First-principles data

compound	space group	functional	result
Hg2RuF6	#12	r²SCAN+rVV10	energy of formation -1.70 eV/atom
Fe2(PO4)Cl	C2/c	r²SCAN+U shifted to the HSE06 gap	onset of direct absorption at 1 per μm 3.69 eV; calculated onset above band gap 0.09 eV; onset of direct absorption at 10 per μm 5.57 eV; direct absorption at 589 nm 0.00 per μm; efficiency of an ideal solar cell 0.5 μm thick by direct absorption 0.4 %
Ca3MgNp2N6	C2/m	r2SCAN	energy above hull 29 meV/atom; cohesive energy 5.18 eV/atom; density 6.84 g/cm³; formation energy with spin-orbit coupling -1.416 eV/atom
ordered Sn0.125Ge0.875	#215	r2SCAN	absorption of a small sphere in water (400 to 700 nm) 7.1 μm²/μm³; absorption of a small sphere in water (700 to 1350 nm) 1.8 μm²/μm³
Pb4ScTa3O13	R3m	r²SCAN with spin–orbit coupling	valence spin splitting 6 meV; valence spin splitting coefficient α 0.09 eV Å; conduction spin splitting 0.00 meV; conduction spin splitting coefficient α 0.12 eV Å
Na3Mn2ZrTe6	#12	r²SCAN+rVV10	site moments (Mn) 4.33 μB; site moments (Zr) 0.11 μB
Ba2MnO4	#139	r²SCAN+U	bulk modulus 109 GPa
Nb3WIr4	#47	r2SCAN	mean interband ε2 from 800 to 2500 nm 26